{"formula": "CH2CHCCH2* on Ru(10-15)", "xc": "rev-vdW-DF2", "shortest C-Ru distance (adsorbate C, surface Ru) [Å]": 2.07, "shortest H-Ru distance (adsorbate H, surface Ru) [Å]": 1.99, "largest C-H bond length inside the adsorbate [Å]": 1.15, "r_max(C–C), adsorbate-internal bonds [Å]": 1.46}